crystal	system	method	shortest bond from adsorbate N to surface Ru [Å]
N(ads) on bare Ru(0001), atomic adsorption	coverage 0.99 per nm²	rev-vdW-DF2	1.92